Computed values

Task: estimate the r2SCAN result for a neutral B vacancy defect in NiLaBN (#129) (B-rich).
Answer: ΔEf 1.99 eV

Task: estimate the r2SCAN result for a neutral Ba vacancy defect in four-layer hexagonal RuBaO3 (2a position, fractional coordinates 0, 0, 0, barium-rich environment).
Answer: ΔEf 6.33 eV

Task: estimate the r2SCAN result for a neutral C vacancy in Fe3AlC (R-3m) (C-rich).
Answer: ΔEf 0.81 eV

Q: What does r2SCAN give for a neutral Ti vacancy defect in Heusler AlTiCo2 (#225) (Ti-rich) (remark: ends as Co on Ti's site beside a vacancy of Co)?
A: The ΔEf is 3.81 eV.